Q: What does ωB97M-V//ωB97X-D3(BJ) give for gaseous IrBr2⁺ (cation of: iridium dibromide) (remark: a ground state's spin is unsure)?
A: The GS spin multiplicity is 5.

Task: estimate the rev-vdW-DF2 result for the reaction Rh(CO)* → Rh* + CO* on Si-terminated MnP-type RhSi(011) (axes b < a < c).
Answer: Rh-C bond length in the transition state (breaking bond) 2.69 Å, magnitude of the TS imaginary frequency with the slab atoms held fixed 41 cm-1, Q_ads^TS (Bader, net) -0.64 e and ZPE correction to the forward barrier -0.02 eV

Q: What does r2SCAN+rVV10 give for the 6-cation-layer free-standing (001) slab of C2/m θ-Al2O3 (indexed on a 11.8 × 2.9 × 5.6 Å cell, 2×1 cell, with 1 × (3 O replaced by 2 N) on each face per 34 Å² cell) (remark: not checked against measurements; the k-mesh can miss a band edge)?
A: The depth of the bulk conduction band minimum below the mean vacuum level of the two faces is 2.22 eV.

Task: estimate the r2SCAN + spin-orbit coupling result for ZrCuGa (P63/mmc) (r2SCAN structure) (remark: the lattice has imaginary phonons at 295 K in one or more functionals).
Answer: ρ₀λ product along a (constant mean free path approximation) 12.1 ×10⁻¹⁶ Ω m², ρ₀λ product along c (constant mean free path approximation) 9.06 ×10⁻¹⁶ Ω m² and ρλ product (constant mean free path, from the direction-averaged conductivity) 10.9 ×10⁻¹⁶ Ω m²

Q: What does RPBE + dilute-defect thermodynamics with r2SCAN vibrations give for a vacant Si site (Va_Si) in tetragonal ditantalum silicide (I4/mcm, tetragonal) (remark: the same calculation in r2SCAN missed its lab check on diffusion in compounds)?
A: The base-10 logarithm of the equilibrium number of defects per lattice site at 400 °C in the stoichiometric compound is -16.6, the log10 ceq (per lattice site) at 400 °C, Si-rich by 0.2 at.% is -26.0 and the log10 ceq (per lattice site) at 400 °C, Ta-rich by 0.2 at.% is -3.4.

Task: estimate the harmonic transition-state theory on optB88-vdW//rev-vdW-DF2 result for the reaction MoCp2Cl2* + O* → MoCpCl2* + cyclo[CH(O)CHCHCHCH]* on Mo(110) (remark: the same calculation in rev-vdW-DF2 missed its lab check on barriers; the barrier may be far too high, as the path may not begin at the reactant's lowest pose; only an estimate, as no saddle converged; further bonds break past the saddle).
Answer: 200 °C forward rate constant per site at unit coverages, log10(k/s⁻¹) 2.2, 300 °C forward rate constant per site at unit coverages, log10(k/s⁻¹) 4.0, 400 °C forward rate constant per site at unit coverages, log10(k/s⁻¹) 5.3 and lg(k_rev/s⁻¹) at 300 °C, site-normalised, unit coverages -6.2

Task: estimate the rev-vdW-DF2 result for the band of the Si-N stretch of NH2 bonded to Si (mixed with the motion of the slab's own bonds; one mode per cell) at the reacting site before the step N-MoF5* + N2H4 → N-MoF4(NHNH2)* + HF (earlier: MoF6 binds at N-H and loses F as HF; one surface proton had also moved) on β-Si3N4(0001) with NH2 and NH coverages of 6.0 and 6.0 nm⁻² (supercell cross-section 1.5 nm²) (remark: not checked against measurements; less sure, as it couples to atoms that were held).
Answer: IR intensity per cell from the dynamic dipole normal to the surface 14 km/mol

Q: What does DFT (r2SCAN) give for an O atom (bonded to 2 Ga and 1 Zn; 2.93 Å from the defect) at an O vacancy (charge +2; the missing O was bonded to 1 In, 2 Ga and 1 Zn; nearest metals Ga at 2.4 Å, Zn at 2.5 Å, In at 2.5 Å, Ga at 2.8 Å and Ga at 3.6 Å) in amorphous indium gallium zinc oxide with an atomic ratio of In:Ga:Zn = 1:2:1 (remark: such values missed their lab check; a learned potential made the glass)?
A: The ¹⁷O quadrupolar coupling constant C_Q is 4.48 MHz and the EFG tensor asymmetry is 0.56.

Task: estimate the PBE0-D3(BJ) result for the gas-phase reaction AsMe2(OEt) → AsMe2 + OEt (remark: not checked against measurements).
Answer: bond-breaking enthalpy at 298 K 281.1 kJ/mol and entropy of reaction at 298 K and 1 bar 187 J/(mol K)

Q: What does ωB97M-V//ωB97X-D3(BJ) give for gaseous FeH2(CO)4 (name: tetracarbonyldihydridoiron) (remark: a ground state's spin is unsure)?
A: The energy change of the cation on relaxation from the neutral geometry (with rearrangement) is -1.68 eV.

Task: estimate the transition-state theory on r2SCAN+rVV10 result for the reaction Hf-N + NH3 → Hf-NH2 + H-N of one molecule with one Hf-N bond in Hf2Si2O5N2 in the amorphous state (attack on Hf bonded to 5 O and 1 N at one representative 2 Å bond, leaving N bonded to 2 Si and 1 Hf, its other bonds at 100° and 139° to the attacked one) (remark: not checked against measurements; a learned potential made the glass; other bonds change too; may be several orders of magnitude too high; the search is unsure in glasses with a metal; the attacked bond doesn't fully break; a higher saddle may lie on the way; no tunnelling or back reaction).
Answer: reaction rate per bond at 25 °C in equilibrium with a gas reservoir at 1 bar (log10 of the value in s⁻¹) -24.4

Task: estimate the optB88-vdW//rev-vdW-DF2 result for atomic H adsorbed on Ru(0001) precovered with 5.9 N per nm² (1.02 nm² cell) (remark: the same calculation in rev-vdW-DF2 missed its lab check on clean surfaces).
Answer: formation energy with H2(g) as the reference state -0.36 eV and coverage-induced change in adsorption energy from the clean surface (positive if weaker) 0.19 eV

Task: estimate the DFT (r2SCAN) result for a Ga atom (bonded to 4 O; to 5 O without the defect; 2.43 Å from the defect) at an O vacancy holding one H (charge +1; as H on metal; the missing O was bonded to 2 In, 1 Ga and 1 Zn; nearest metals Zn at 1.9 Å, In at 2.2 Å, Ga at 2.4 Å, In at 2.6 Å and Zn at 3.1 Å) in amorphous indium gallium zinc oxide with an atomic ratio of In:Ga:Zn = 2:1:2 (remark: not checked against measurements; a learned potential made the glass; without the cell's charged background, about 0.2 eV higher per unit of positive charge; with the core hole its sign may differ).
Answer: initial-state Ga 1s core-level shift (CLS) from the mean Ga binding energy in the defect-free film 0.01 eV and initial-state contribution to the Ga 1s binding energy shift, referenced to the same atom with no defect present 0.16 eV

Q: What does DFT (PBEsol) give for the band of the O-H stretch of hydrogen-bonded OH bonded to Si (the highest in wavenumber of 3 such; one mode per cell) at the reacting site before the step O-H* + O-SiMe2(NMe2)* → (O)2SiMe2* + HNMe2 (earlier: SiMe2(NMe2)2 binds at O-H and loses NMe2 as HNMe2) on amorphous SiO2 with 4.1 OH per nm² (1.5 nm² cell) (remark: such values missed their lab check in r2SCAN+rVV10; one small patch, and a learned potential made the glass)?
A: The ν̃_harm is 3464 cm-1.

Q: What does PBEsol + Landauer transport give for the fcc-Rh Σ9 ATGB with boundary planes (552) and (-1-12) and rotation axis [1-10] (remark: the same calculation in r2SCAN missed its lab check)?
A: The RA is 0.420 fΩ m², the mean reflection coefficient for electrons arriving from the (552) grain is 48.5 %, the mean reflection coefficient for electrons arriving from the (-1-12) grain is 49.3 % and the Landauer conductance per unit area is 1.165 ×10¹⁵ S/m².

Q: What does optB88-vdW//rev-vdW-DF2 give for CH3 on W(110) (remark: the same calculation in rev-vdW-DF2 missed its lab check)?
A: The adsorption energy (negative values indicate binding) is -2.58 eV and the ΔE_form (ref. CH4(g) and H2(g)) is -0.16 eV.

Q: What does ωB97M-V//r2SCAN+rVV10 give for the reaction La(C2H5)3* → La vacancy + La(C2H5)3(g) at a top La atom (originally bonded to 9 F) on LaF3(0001) (1.33 nm² cell) (remark: not checked against measurements)?
A: The desorption energy of the etching product is 4.27 eV.

Q: What does r2SCAN+rVV10 on rescaled rev-vdW-DF2 geometries give for ruthenium incorporated at one Sc lattice site 2.6 Å beneath the ScSi(010) surface (Sc-terminated) (axes c < a < b) (remark: the same calculation in rev-vdW-DF2 missed its lab check on pure metals)?
A: The ΔE_sub (Ru from Ru(s), Sc to Sc(s)) is 2.16 eV.

Task: estimate the transition-state theory on optB88-vdW//r2SCAN+rVV10 (no better than guessing on published processes) result for the initial uptake of MoO2Cl2 after the inhibitor (dimethylamino)trimethylsilane (100 Pa; a full layer wherever it stays) on pristine W(110) compared to a-HfO2 with a surface OH density of 6.7 per nm² (gas-phase precursor at a pressure of 10 Pa) (remark: r2SCAN+rVV10 missed its lab check on sticking probabilities; first steps on ideal surfaces, not a film's selectivity; one patch of a glass that a learned potential made; this approach missed its lab check on selectivity; uptake on W(110) may be too high).
Answer: log10 uptake rate on W(110) minus log10 uptake rate on HfO2 at 250 °C 2.3

Task: estimate the ωB97M-V//ωB97X-D3(BJ) result for the gas-phase dissociation Hf(MeCp)2Me(OMe) → Hf(MeCp)Me(OMe) + MeCp (remark: not checked against measurements).
Answer: bond cleavage energy at 0 K 4.14 eV

Task: estimate the r2SCAN-D4//ωB97X-D3(BJ) result for dissociative electron ionisation of an isolated NClBr molecule giving neutral NBr, Cl⁺ and 2 outgoing electrons (remark: not checked against measurements).
Answer: thermodynamic energy threshold E_thr at 0 K 15.14 eV

Q: What does r2SCAN+rVV10 give for a free-standing (001) slab of polar orthorhombic (Pca21) HfO2 with 4 cation layers (polar axis ∥ c, H2O adsorbed on both sides (2 per side per 26 Å² cell), the positive side losing 1 H⁺ per cell to the negative side) (remark: not checked against measurements)?
A: The bulk-normalized polar displacement at the slab center (component along the bulk polarization) is 107 %, the magnitude of the in-plane cation off-centering relative to the anions at the slab center is 0.008 Å and the u_cation − u_anion at the slab center, projected on the normal pointing to the positive face is 0.308 Å.

Task: estimate the HSE06 ΔSCF on r2SCAN+rVV10 geometries result for a Ru atom (in H2O4Ru; bonded to 4 O, and to 3 Si of the surface) of reacted RuO4 (split into Ru (on Si), 2 × OH (with H from the slab, on Si) and 2 × O (on Si)) on Si(111) with a full monolayer of H, one bound to each top Si atom (surface coverage 0.87 nm⁻²) (remark: not checked against measurements; other products may be lower; less sure, as electrons probably drifted into a level that the hole pulls down; less sure for a transition metal in a compound).
Answer: EB(Ru 3d5/2) − EB(Ru 3d5/2 of Ru bonded to 4 O in gas-phase RuO4) -13.04 eV

Q: What does rev-vdW-DF2 give for SiH2SiH2* → 2 SiH2* on Si-terminated Mo5Si3(110) (remark: not checked against measurements)?
A: The reaction energy for separately adsorbed reactants and products is -0.08 eV.

Q: What does r2SCAN+rVV10 give for a tetragonal BaTiO3(001) film (space group P4mm) between two short-circuited RuO2-terminated SrRuO3(001) electrodes (17 cation layers, BaO-terminated, cubic perovskite SrRuO3 strained to match the film, abrupt interfaces, single domain) (remark: the same calculation in HSE06 missed its lab check; sensitive to spin)?
A: The n-type Schottky barrier with polarisation pointing away from the interface is 1.07 eV, the conduction-band offset from the electrode Fermi level (P toward the interface) is 0.31 eV, the hole injection barrier at the electrode from which the polarization points away is 1.13 eV and the hole injection barrier at the electrode to which the polarization points is 1.89 eV.

Q: What does r2SCAN+rVV10//rev-vdW-DF2 give for the surface reaction AlBrCl2* → AlBrCl* + Cl* on the Al-terminated γ-TiAl(110) surface (remark: this method puts whole depositions too far uphill; the slab's lower magnetic state isn't used)?
A: The reaction energy for separately adsorbed reactants and products is 0.18 eV.

Q: What does DFT (r2SCAN) give for an O atom (bonded to 4 In; 3.04 Å from the defect) at interstitial H (charge -1; as H on metal; nearest metals In at 1.9 Å, In at 2.0 Å, In at 2.8 Å, In at 2.8 Å and In at 3.1 Å) in amorphous In2O3 (remark: not checked against measurements; a learned potential made the glass; usually not the lowest form at this charge; includes a lasting rearrangement of the glass; without the cell's charged background, about 0.2 eV higher per unit of positive charge; with the core hole its sign may differ)?
A: The initial-state O 1s core-level shift (CLS) from the mean O binding energy in the defect-free film is -0.11 eV and the initial-state contribution to the O 1s binding energy shift, referenced to the same atom with no defect present is 0.01 eV.

Q: What does PBEsol on r2SCAN+rVV10 geometries give for a free-standing (101) slab of tetragonal (P42/nmc) HfO2 with 6 cation layers (indexed on a 3.6 × 3.6 × 5.2 Å cell, bare, doped with 1 Al for Hf and 1 F for O per 45 Å² cell, dopants in the outermost cation layer) (remark: the same calculation in r2SCAN+rVV10 missed its lab check; the doped film is only metastable; the doped film is only metastable with the dopants in the middle)?
A: The E_seg (referenced to the film center, negative if favorable) is -0.995 eV per Al.

Task: estimate the harmonic transition-state theory on rev-vdW-DF2 result for the elementary step cyclo[C(CHC)CCHCHCH]* + O* -> cyclo[C(CHC)CCCHCH]* + OH* on the Ir(111) surface (remark: this method missed its lab check on barriers).
Answer: 200 °C forward rate constant per site at unit coverages, log10(k/s⁻¹) -1.4, 300 °C forward rate constant per site at unit coverages, log10(k/s⁻¹) 1.3, 400 °C forward rate constant per site at unit coverages, log10(k/s⁻¹) 3.2 and lg(k_rev/s⁻¹) at 300 °C, site-normalised, unit coverages 6.3

Task: estimate the scalar-relativistic r2SCAN result for an isolated pair of neutral Al and Y atoms (lowest electronic state found, spin-unrestricted).
Answer: ⟨S²⟩ at 0.5 Å 2.01, ⟨S²⟩ at 0.6 Å 0.00, ⟨S²⟩ at 0.7 Å 0.00, ⟨S²⟩ at 0.8 Å 0.00, ⟨S²⟩ at 0.9 Å 6.07 and ⟨S²⟩ at 1 Å 6.09

Q: What does HSE06 on r2SCAN geometries give for a Ga atom (bonded to 4 O; 3.99 Å from the defect) at interstitial H (charge -1; as a hydroxyl; nearest metals Zn at 2.4 Å, Ga at 2.4 Å, Ga at 2.9 Å, Ga at 3.1 Å and Ga at 3.6 Å) in a-Ga-Zn-O (cation ratio Ga:Zn = 5:1) (remark: such values missed their lab check; a learned potential made the glass; metals trap two of the electrons, and in HSE06 such forms are almost never as stable as charge +1; includes a lasting rearrangement of the glass)?
A: The quadrupole interaction constant C_Q of the ⁷¹Ga nucleus is -19.4 MHz.

Task: estimate the transition-state theory on optB88-vdW//r2SCAN+rVV10 result for the reaction Hf(NEtMe)4 → C12H31HfN4* + H* (by C-H scission; Hf(NEtMe)4 = tetrakis(ethylmethylamido)hafnium) on bare platinum(111) (1.07 nm² surface unit cell, gas-phase pressure of 10 Pa) (remark: r2SCAN+rVV10 missed its lab check on sticking probabilities; assumes that the H is carried off; crowded by its periodic images; its electronic state is in doubt; with estimated vibrations).
Answer: log10(r_net / s⁻¹) per site at 150 °C, competing reactions neglected 4.0, log10(r_net / s⁻¹) per site at 250 °C, competing reactions neglected 4.1, log10(r_net / s⁻¹) per site at 350 °C, competing reactions neglected 4.0 and log10(r_net / s⁻¹) per site at 450 °C, competing reactions neglected 4.0